1. added Rh atom in a-SiCN:H (H content 21 at.%), charge state q = +1, lowest-energy site per supercell, averaged over supercells: r²SCAN (remark: this method missed its lab check; the glass is a bond-switching model; the guest binds to a flaw of the glass in some cells) nearest-neighbour distance from Rh 1.79 Å
2. interstitial Rh atom in sp²-bonded a-BN, charge state q = -1, lowest-energy site per supercell, averaged over supercells: r²SCAN (remark: this method missed its lab check; the glass is a bond-switching model) nearest-neighbour distance from Rh 1.99 Å
3. an extra Rh atom in amorphous Al3O3N, charge +2, mean over cells' lowest sites: r²SCAN (remark: this method missed its lab check; a learned potential made the glass) nearest-neighbour distance from Rh 2.04 Å
4. interstitial Rh in amorphous CaMgSi2O6, charge state q = 0, lowest-energy site per supercell, averaged over supercells: r²SCAN (remark: this method missed its lab check; a learned potential made the glass) nearest-neighbour distance from Rh 2.05 Å
5. extra Rh atom in H-free amorphous silicon oxycarbide with 9% C, charge state q = 0, lowest-energy site per supercell, averaged over supercells: r²SCAN (remark: this method missed its lab check; the glass is a bond-switching model) nearest-neighbour distance from Rh 2.09 Å
6. an extra Rh atom in amorphous SrTiO3, charge +1, mean over cells' lowest sites: r²SCAN (remark: this method missed its lab check; a learned potential made the glass) nearest-neighbour distance from Rh 2.03 Å